Computed values

1. amorphous ternary oxide containing indium and gallium in a mole ratio of 1 to 1, O atom (bonded to 3 In and 1 Ga; 3.52 Å from the defect) at an O vacancy holding one H (charge +1; as H on metal; the missing O was bonded to 3 In and 1 Ga; nearest metals Ga at 1.9 Å, In at 2.3 Å, In at 2.6 Å, In at 2.7 Å and Ga at 3.6 Å): HSE06 on r2SCAN geometries (remark: such values missed their lab check; a learned potential made the glass) ¹⁷O QCC (C_Q) 2.26 MHz
2. amorphous In-Ga-Zn oxide (In:Ga:Zn = 2:1:3), O atom (neighbours Ga at 1.89 Å (which has 5 O), Zn at 2.07 Å (4 O), In at 2.13 Å (5 O); 2.5 Å from the defect) at interstitial H (charge -1; as H on metal; nearest metals In at 1.8 Å, Ga at 1.9 Å, Zn at 2.5 Å, Zn at 3.2 Å and In at 3.3 Å): LAK on r2SCAN geometries (remark: such values missed their lab check; a learned potential made the glass; usually not the lowest form at this charge; includes a lasting rearrangement of the glass) ¹⁷O QCC (C_Q) 4.84 MHz, electric-field-gradient (EFG) asymmetry η 0.64
3. a-In–Ga–Zn–O with cation ratio In:Ga:Zn = 2:1:2, O atom (bonded to 3 In and 1 Zn; 3.64 Å from the defect) at an O vacancy holding two H (charge +2; as one H on metal and a hydroxyl; the missing O was bonded to 2 In and 1 Zn; nearest metals In at 1.8 Å, Zn at 2.5 Å, Zn at 2.7 Å, In at 2.8 Å and Zn at 3.2 Å): HSE06 on r2SCAN geometries (remark: such values missed their lab check; a learned potential made the glass; the structure isn't a minimum in HSE06; includes a lasting rearrangement of the glass) ¹⁷O QCC (C_Q) 1.36 MHz
4. amorphous In-Zn oxide (In:Zn = 1:3), O atom (bonded to 1 In and 2 Zn; to 1 In and 3 Zn without the defect; 3.26 Å from the defect) at interstitial H (charge -1; as a hydroxyl; nearest metals Zn at 2.3 Å, Zn at 2.4 Å, Zn at 2.5 Å, Zn at 2.5 Å and Zn at 2.5 Å): DFT (r2SCAN) (remark: such values missed their lab check; a learned potential made the glass; it may ionize in a larger cell; metals trap two of the electrons, and in HSE06 such forms are almost never as stable as charge +1) ¹⁷O QCC (C_Q) 4.43 MHz, electric-field-gradient (EFG) asymmetry η 0.51
5. amorphous Ga-Zn oxide (Ga:Zn = 2:1), O atom (bonded to 2 Ga and 2 Zn at 1.88 to 2.26 Å), defect-free, quenched sample 6: DFT (r2SCAN) (remark: such values missed their lab check; a learned potential made the glass) ¹⁷O QCC (C_Q) 2.45 MHz, electric-field-gradient (EFG) asymmetry η 0.20
6. a-In–Ga–Zn–O with cation ratio In:Ga:Zn = 1:1:2, O atom (bonded to 1 In, 1 Ga and 2 Zn; 2.92 Å from the defect) at an O vacancy (charge +2; the missing O was bonded to 4 In; nearest metals In at 2.3 Å, In at 2.4 Å, In at 2.4 Å, Zn at 2.8 Å and In at 3.3 Å): LAK on r2SCAN geometries (remark: such values missed their lab check; a learned potential made the glass; includes a lasting rearrangement of the glass) ¹⁷O QCC (C_Q) -3.05 MHz
7. amorphous In-Ga-Zn oxide (In:Ga:Zn = 1:3:6), O atom (bonded to 1 Ga and 3 Zn; 3.71 Å from the defect) at an O vacancy (charge 0; the missing O was bonded to 1 Ga and 2 Zn; nearest metals Zn at 1.3 Å, Ga at 1.6 Å, Ga at 2.8 Å, Zn at 2.9 Å and Zn at 3.4 Å): HSE06 on r2SCAN geometries (remark: such values missed their lab check; a learned potential made the glass) ¹⁷O QCC (C_Q) 5.94 MHz
8. amorphous ternary oxide containing indium and gallium in a mole ratio of 1 to 5, O atom (bonded to 2 In and 2 Ga; 3.84 Å from the defect) at an O vacancy holding two H (charge +2; as one H on metal and a hydroxyl; the missing O was bonded to 3 Ga; nearest metals Ga at 1.9 Å, Ga at 1.9 Å, Ga at 3.1 Å, Ga at 3.8 Å and Ga at 3.9 Å): LAK on r2SCAN geometries (remark: such values missed their lab check; a learned potential made the glass) ¹⁷O QCC (C_Q) 2.62 MHz
9. a-In–Ga–Zn–O with cation ratio In:Ga:Zn = 3:2:1, O atom (bonded to 2 In, 1 Ga and 1 Zn; 3.97 Å from the defect) at interstitial H (charge -1; as a hydroxyl; nearest metals Ga at 2.5 Å, Ga at 2.6 Å, Ga at 2.6 Å, In at 2.8 Å and In at 2.8 Å): HSE06 on r2SCAN geometries (remark: such values missed their lab check; a learned potential made the glass; it may ionize in a larger cell; metals trap two of the electrons, and in HSE06 such forms are almost never as stable as charge +1; includes a lasting rearrangement of the glass; the sign means little, as η is near 1) ¹⁷O QCC (C_Q) 2.76 MHz
10. a-In–Ga–Zn–O with cation ratio In:Ga:Zn = 3:1:1, O atom (bonded to 3 In and 1 Zn; 3.07 Å from the defect) at an O vacancy with one H 2.2 Å away (charge -1; as H on metal; the missing O was bonded to 2 In and 1 Zn; the metals nearest to the vacant site are In at 1.6 Å, Zn at 1.7 Å, In at 2.4 Å, Ga at 3.3 Å and In at 3.5 Å): HSE06 on r2SCAN geometries (remark: such values missed their lab check; a learned potential made the glass; it may ionize in a larger cell; metals trap two of the electrons, and in HSE06 such forms are almost never as stable as charge +1) ¹⁷O QCC (C_Q) -1.89 MHz
11. amorphous Ga-Zn oxide (Ga:Zn = 5:1), O atom (bonded to 2 Ga and 2 Zn; 3.17 Å from the defect) at an O vacancy holding one H (charge -1; as H on metal; the missing O was bonded to 3 Ga; nearest metals Ga at 1.6 Å, Ga at 1.7 Å, Ga at 2.2 Å, Ga at 3.2 Å and Ga at 3.3 Å): HSE06 on r2SCAN geometries (remark: such values missed their lab check; a learned potential made the glass; metals trap two of the electrons; the sign means little, as η is near 1) ¹⁷O QCC (C_Q) -2.85 MHz
12. amorphous In-Zn oxide (In:Zn = 1:2), O atom (bonded to 1 In and 3 Zn; 3.06 Å from the defect) at an O vacancy holding one H (charge +1; as H on metal; the missing O was bonded to 3 In and 2 Zn; nearest metals Zn at 1.9 Å, In at 2.1 Å, In at 2.5 Å, In at 2.7 Å and Zn at 2.7 Å): HSE06 on r2SCAN geometries (remark: such values missed their lab check; a learned potential made the glass) ¹⁷O QCC (C_Q) 2.55 MHz
13. a-In–Ga–Zn–O with cation ratio In:Ga:Zn = 1:1:4, O atom (bonded to 2 In and 2 Zn at 1.97 to 2.25 Å), undefected host, quenched structure no. 6: DFT (r2SCAN) (remark: such values missed their lab check; a learned potential made the glass) ¹⁷O QCC (C_Q) -2.42 MHz, electric-field-gradient (EFG) asymmetry η 0.86
14. amorphous ternary oxide containing indium and zinc in a mole ratio of 1 to 1, O atom (bonded to 2 In and 2 Zn; 2.92 Å from the defect) at interstitial H (charge +1; as a hydroxyl; nearest metals Zn at 2.5 Å, Zn at 2.6 Å, Zn at 2.6 Å, In at 2.6 Å and In at 2.8 Å): DFT (r2SCAN) (remark: such values missed their lab check; a learned potential made the glass) ¹⁷O QCC (C_Q) -2.02 MHz, electric-field-gradient (EFG) asymmetry η 0.18
15. underdense amorphous InGaZnO4 of density 5.24 g/cm³, O atom (bonded to 3 In and 1 Zn; 2.56 Å from the defect) at an O vacancy with one H 2.6 Å away (charge -1; as H on metal; the missing O was bonded to 2 In and 2 Zn; the metals nearest to the vacant site are In at 1.6 Å, In at 2.0 Å, Zn at 2.2 Å, Zn at 2.3 Å and Ga at 3.4 Å): LAK on r2SCAN geometries (remark: such values missed their lab check; a learned potential made the glass; metals trap two of the electrons, and in HSE06 such forms are almost never as stable as charge +1) ¹⁷O QCC (C_Q) 1.85 MHz
16. a-In–Ga–Zn–O with cation ratio In:Ga:Zn = 1:4:1, O atom (bonded to 1 In and 2 Zn at 1.91 to 1.99 Å), undefected host, quenched structure no. 3: DFT (r2SCAN) (remark: such values missed their lab check; a learned potential made the glass) ¹⁷O QCC (C_Q) 5.72 MHz, electric-field-gradient (EFG) asymmetry η 0.70